Calculated properties

We ran CCSD(T)//ωB97X-D3(BJ) on the gas-phase dissociative electron attachment e⁻ + PH(NEtMe)2 → P(NEtMe)2⁻ + H (remark: not checked against measurements) and found that its thermochemical threshold energy at 0 K is 2.63 eV. When the gas-phase dissociative electron attachment e⁻ + PtMe2(PMe3) → PtMe(PMe3) + CH3⁻ is calculated with PBE0-D3(BJ)//ωB97X-D3(BJ) (remark: not checked against measurements), the thermochemical threshold energy at 0 K is 2.49 eV. When the gas-phase dissociative ionization e⁻ + Ta(NEt)Cl3 → TaCl3⁺ + NEt + 2 e⁻ is calculated with CCSD(T)//ωB97X-D3(BJ) (remark: not checked against measurements), the thermochemical threshold energy at 0 K is 13.89 eV. When the gas-phase dissociative ionization e⁻ + Nb(iPr)F4 → Nb(iPr)F3⁺ + F + 2 e⁻ is calculated with B2GP-PLYP-D3(BJ)//ωB97X-D3(BJ) (remark: not checked against measurements), the thermochemical threshold energy at 0 K is 12.49 eV. When the gas-phase dissociative ionization e⁻ + AsMe2(tBu) → AsMe(tBu)⁺ + CH3 + 2 e⁻ is calculated with CCSD(T)//ωB97X-D3(BJ) (remark: not checked against measurements), the thermochemical threshold energy at 0 K is 10.16 eV. When the gas-phase ion-pair formation e⁻ + SbMe2(NiPr2) → SbMe2⁻ + NiPr2⁺ (rearranged) + e⁻ is calculated with PBE0-D3(BJ)//ωB97X-D3(BJ) (remark: not checked against measurements), the thermochemical threshold energy at 0 K is 5.95 eV. When the gas-phase ion-pair formation e⁻ + PtCl2(PMe3) → PtCl(PMe3)⁺ + Cl⁻ + e⁻ is calculated with ωB97M-V//ωB97X-D3(BJ) (remark: not checked against measurements), the thermochemical threshold energy at 0 K is 7.38 eV. We ran ωB97M-V//ωB97X-D3(BJ) on the gas-phase dissociative ionization e⁻ + VH(vinyl)3 → V(vinyl)3 + H⁺ + 2 e⁻ (remark: not checked against measurements; unsure, as CCSD(T) disagrees) and found that its thermochemical threshold energy at 0 K is 15.30 eV. When the gas-phase ion-pair formation e⁻ + Si(NH2)(OMe)3 → Si(NH2)(OMe)2⁺ + OCH3⁻ + e⁻ is calculated with CCSD(T)//ωB97X-D3(BJ) (remark: not checked against measurements), the thermochemical threshold energy at 0 K is 9.63 eV. When the gas-phase dissociative ionization e⁻ + CoCp(py) → CoCp⁺ + pyridine + 2 e⁻ (py: pyridine) is calculated with PBE0-D3(BJ)//ωB97X-D3(BJ) (remark: not checked against measurements), the thermochemical threshold energy at 0 K is 8.14 eV. When the gas-phase dissociative ionization e⁻ + MoO2(NH2)(iPr-amd) → MoO2(iPr-amd) + NH2⁺ + 2 e⁻ (iPr-amd: N,N'-diisopropylacetamidinato) is calculated with B2GP-PLYP-D3(BJ)//ωB97X-D3(BJ) (remark: not checked against measurements), the thermochemical threshold energy at 0 K is 14.02 eV. We ran PBE0-D3(BJ)//ωB97X-D3(BJ) on dissociative ionization of gaseous NbCl₅(C₂H₄) into NbCl₄(C₂H₄) + Cl⁺ + 2 e⁻ by electron impact (remark: not checked against measurements) and found that its thermochemical threshold energy at 0 K is 15.79 eV. We ran PBE0-D3(BJ)//ωB97X-D3(BJ) on the gas-phase dissociative electron attachment e⁻ + Co(acac)(C2H4) → Co(acac)⁻ + C2H4 (acac: acetylacetonato) (remark: not checked against measurements) and found that its thermochemical threshold energy at 0 K is 1.32 eV. We ran B2GP-PLYP-D3(BJ)//ωB97X-D3(BJ) on the gas-phase dissociative ionization e⁻ + TeCl(NHtBu) → Te(NHtBu) + Cl⁺ + 2 e⁻ (remark: not checked against measurements) and found that its thermochemical threshold energy at 0 K is 15.59 eV. When the gas-phase dissociative ionization e⁻ + SiCl3(iPr-amd) → SiCl3⁺ + iPr-amd + 2 e⁻ (iPr-amd: N,N'-diisopropylacetamidinato) is calculated with PBE0-D3(BJ)//ωB97X-D3(BJ) (remark: not checked against measurements), the thermochemical threshold energy at 0 K is 12.09 eV. When the reaction W(PF₃)₄(g) + e⁻ → W(PF₃)₃(g) + PF₃⁺(g) + 2e⁻ is calculated with r2SCAN-D4//ωB97X-D3(BJ) (remark: not checked against measurements), the thermochemical threshold energy at 0 K is 12.93 eV.